formula & space group & case & functional & remark & average electron effective mass [m₀] & lab value \\
\hline
rhombohedral silicon carbide & R3m, no. 160 & - & HSE06 & - & 0.33 & SiC (alpha, wurtzite, P63mc): electron mass 0.6 m_e (300 K) \\
monoclinic Ca₃Ag₂F₈ & P2/m, no. 10 & - & LDA & - & 0.90 & - \\
monoclinic ordered NaCl₀.₈Br₀.₂ & C2/m, no. 12 & - & TASK & - & 0.44 & - \\
monoclinic ZrSnPtSe₆ & Cm, no. 8 & - & rev-vdW-DF2 & - & 0.64 & - \\
rhombohedral Po₂Bi₂S & R3̄m, no. 166 & isolated sheet, 1-layer slab & r²SCAN+D3(BJ) & - & 0.07 & - \\
hexagonal BaBrI & P6̄2m, no. 189 & - & r²SCAN-L & - & 0.61 & - \\
monoclinic BeMg₂Te₂Se & Cm, no. 8 & - & r²SCAN & - & 0.25 & - \\
rhombohedral ordered Zn₀.₅Cd₀.₅GeO₃ & R3, no. 146 & - & r²SCAN & - & 0.22 & - \\
rhombohedral Bi₂PoSe₂ & R3m, no. 160 & isolated sheet, 2-layer & r²SCAN+rVV10 & - & 0.09 & - \\
orthorhombic Ca₃S₅O & Imm2, no. 44 & - & HISS & - & 0.39 & - \\
orthorhombic boron monoselenide & Fmm2, no. 42 & isolated sheet, 3-layer & r²SCAN+D3(BJ) & doubtful & 0.31 & - \\
monoclinic Li₃PTe₂Se₂ & Pc, no. 7 & - & r²SCAN & doubtful & 0.69 & - \\